Calculated properties

compound, space group, system, theory, remark, result
SrCa3Ti4O12, "Pm, No. 6", interstitial F atom, "the study of a defect (r2SCAN, against HSE06's band edges)", -, "defect formation enthalpy at mid-gap E_F under the growth conditions most favourable to the defect 2.62 eV; F_i formation energy (E_F at midgap, elemental F reference) -0.70 eV"
(0 0 1) Y4Se7 surface, "P-42m, No. 111", -, r2SCAN+rVV10, -, surface energy γ 0.61 J m⁻²
In4Sb3Se, I-42m, (102) surface, r2SCAN, "on (102), next to In and Sb", r2SCAN dissociative adsorption energy of H2 (adjacent fragments) 0.55 eV
zinc hypophosphite (Zn(H2PO2)2), "Pmma, No. 51", -, "the RPA on parting layers (on PBEsol's orbitals, with r2SCAN+rVV10's spacing and relaxation)", -, RPA exfoliation energy 12.1 meV/Å^2
(2 1 0) TaSi surface, "Pnma, No. 62", -, RPBE, -, "CO adsorption energy using the revised PBE functional of Hammer, Hansen and Nørskov -1.258 eV"
manganese orthotellurate (Mn3TeO6), "R-3, No. 148", -, r2SCAN+U, -, calculated smallest direct gap 1.55 eV
Y3AlC3, Pmma, -, r2SCAN+D4, -, V/N 17.8 Å³ per atom
GaAl16As15S48, "Cm, No. 8", -, HSE06, -, calculated fundamental gap including spin–orbit effects 1.96 eV